Simulation summary

formula	case	method	remark	result
a free-standing (110) film of 8 cation layers cut from monoclinic (P21/c) Hf0.5Zr0.5O2	Hf and Zr in alternate planes, with 5 H2O taken up on each face per 38 Å² cell	r2SCAN on r2SCAN+rVV10 geometries	the same calculation in r2SCAN+rVV10 missed its lab check	surface energy (mean of both faces, relative to the crystal and free H2O at 0 K) -0.85 J/m2; energy change from the bare film (per H2O taken up, negative if favorable) -1.159 eV
a free-standing (001) film of 2 cation layers cut from monoclinic (P21/c) HfO2	with 2 × (O replaced by 2 F) on each face per 26 Å² cell	one-shot HSE06 on r2SCAN+rVV10 orbitals and geometries	not checked against measurements	surface energy (mean of both faces, relative to the crystal and free HF and H2O at 0 K) -0.98 J/m2; energy relative to the bulk monoclinic (P21/c) phase and free HF and H2O at 0 K -803.3 meV per cation; energy change from the bare film (per O replaced by 2 F, taking up HF and giving off H2O, negative if favorable) -2.335 eV; change in ionisation energy from the bare film (from the bulk band edge, mean of both faces) 2.23 eV
slab model of the tetragonal ZrO2 (101) surface (P42/nmc, free-standing, 5 cation layers)	orientation given for a 3.6 × 3.6 × 5.2 Å bulk cell, 1 × 2 nitrogen atoms replacing 1 × 3 oxygen atoms per 45 Å² cell on each face	r2SCAN on r2SCAN+rVV10 geometries	not checked against measurements; it may have no barrier to the lower form; only metastable	surface energy (mean of both faces, relative to the crystal and free NH3 and H2O at 0 K) 2.93 J/m2; energy relative to the bulk monoclinic (P21/c) phase and free NH3 and H2O at 0 K 911.2 meV per cation; energy change from the bare film (per 3 O replaced by 2 N, taking up NH3 and giving off H2O, negative if favorable) 4.798 eV; magnitude of the difference between its faces' vacuum levels 0.35 eV
β-Ga2O3(-201) slab in vacuum (6 cation layers, bulk space group C2/m)	indexing cell 12.2 × 3.0 × 5.8 Å, surface cell 2×1, HCl coverage per face: 2 per 45 Å²	r2SCAN on r2SCAN+rVV10 geometries	not checked against measurements	surface energy (mean of both faces, relative to the crystal and free HCl at 0 K) -0.27 J/m2; energy relative to the bulk β (C2/m) phase and free HCl at 0 K -62.0 meV per cation; energy change from the bare film (per HCl taken up, negative if favorable) -1.883 eV